Simulation summary

At the DFT (r2SCAN) level, BaSc2Sn2O (P4/mmm) shows a barium electric field gradient (Vzz) of 1.32 ×10²¹ V/m², a ηQ(Ba) of 0.00, an unsigned quadrupole coupling constant (QCC) of Ba of 7.51 MHz, a max. NQR freq. (Ba) of 3.75 MHz, a scandium electric field gradient (Vzz) of -1.20 ×10²¹ V/m² and a ηQ(Sc) of 0.93.
At the r2SCAN+rVV10 level, MgCdSeS (R3m) shows a magnesium electric field gradient (Vzz) of 0.36 ×10²¹ V/m², a ηQ(Mg) of 0.00, an unsigned quadrupole coupling constant (QCC) of Mg of 1.71 MHz, a max. NQR freq. (Mg) of 0.513 MHz, a cadmium electric field gradient (Vzz) of -1.32 ×10²¹ V/m² and a ηQ(Cd) of 0.00.
At the DFT (r2SCAN) level, tetragonal Ti4CuAg (P4/mmm, No. 123) shows a copper electric field gradient (Vzz) of -4.32 ×10²¹ V/m², a ηQ(Cu) of 0.00, an unsigned quadrupole coupling constant (QCC) of Cu of 23.0 MHz, a max. NQR freq. (Cu) of 11.5 MHz, a silver electric field gradient (Vzz) of -4.82 ×10²¹ V/m² and a ηQ(Ag) of 0.00.
At the DFT (r2SCAN) level, trigonal CaPdF6 (P-31c, No. 163) shows a calcium electric field gradient (Vzz) of -0.97 ×10²¹ V/m², a ηQ(Ca) of 0.00, an unsigned quadrupole coupling constant (QCC) of Ca of 0.959 MHz, a max. NQR freq. (Ca) of 0.206 MHz, a fluorine electric field gradient (Vzz) of 21.8 ×10²¹ V/m² and a ηQ(F) of 0.08.